DFT results

| crystal | space group | system | method | result |
|---|---|---|---|---|
| monoclinic BrFGe | P2₁/m, no. 11 | - | HSE06 | calculated lowest direct bandgap 3.383 eV; reciprocal of the direction-averaged inverse hole effective mass 0.524 m₀ |
| tetragonal AlCu₄Sc₅ | P4/mmm, no. 123 | - | HISS | calculated energy band gap 0.00 eV |
| tetragonal Co₂FeIr₂MnPb₂ | P-4m2, no. 115 | - | BEEF-vdW | magnetic moment 1.37 μB/atom |
| tetragonal AgLaS | P4/nmm, no. 129 | - | mBEEF | volume per atom 29.2 Å3/atom |
| orthorhombic Fe₅PdPt₄ | Pmmm, no. 47 | at p = 12 GPa | PBEsol+DMFT | highest long-lived on-site d-electron moment in the paramagnetic (PM) phase 2.484 Bohr magnetons; maximum instantaneous local moment of a d shell 2.744 Bohr magnetons |
| VRh8 | I4/mmm | at 6 GPa | PBEsol | volume per atom 13.1 Å3/atom |
| rhombohedral Hg₃SSe₄Zn₂ | R3m, no. 160 | - | HSE12s | calculated energy band gap 0.59 eV |
| Na2TlSbO4 | I-42m | - | PBEsol | volume per atom 16.7 Å3/atom |
| cubic Br₆RbV | F-43m, no. 216 | - | rSCAN | volume per atom 34.9 Å3/atom |
| triclinic C₁₂H₁₄MnN₄O₁₄ | P-1, no. 2 | - | r2SCAN+rVV10 | lowest optical phonon frequency at Γ (imaginary shown as negative) 51.08 cm^-1 |
| hexagonal BiNaRb₂ | P6₃/mmc, no. 194 | fixed K₂NaBi cell | LDA | modulus of rigidity (Hill average) 10.39 GPa; Hill-averaged Young's modulus 26.80 GPa; elastic tensor component C11 36.19 GPa; elastic tensor component C12 13.74 GPa; elastic tensor component C13 11.68 GPa |
| monoclinic C₄HAs₅ | P2₁/c, no. 14 | - | PET-OMAD-S+D3(BJ) (machine-learned potential) | E_form 0.54 eV/atom |